{"formula": "encounter complex of PtF6 and (CH3)2NNH2 in the gas-phase protolysis yielding Pt(CH3N(CH3)NH)F5 and HF", "case": "triplet spin state", "xc": "ωB97X-D3(BJ)", "Pt-F distance (bond that the reaction breaks) [Å]": 1.96, "Pt-F Mayer bond order (bond that the reaction breaks)": 0.57, "H-N distance (bond that the reaction breaks) [Å]": 1.04, "H-N Mayer bond order (bond that the reaction breaks)": 0.89, "Pt-N distance (bond that the reaction forms) [Å]": 3.46, "Pt-N Mayer bond order (bond that the reaction forms)": 0.02}
{"formula": "gas-phase conversion of PtF6 to Pt(CH3CH2O)F5 via protonolysis by CH3CH2OH with release of HF", "xc": "ωB97X-D3(BJ)", "Pt-F distance (reacting bond in the first reactant) [Å]": 1.82, "Pt-F Mayer bond order (reacting bond in the first reactant)": 0.93, "Hirshfeld charge on the Pt in the first reactant [e]": 1.05, "H-O distance (reacting bond in the second reactant) [Å]": 0.96, "H-O Mayer bond order (reacting bond in the second reactant)": 0.98}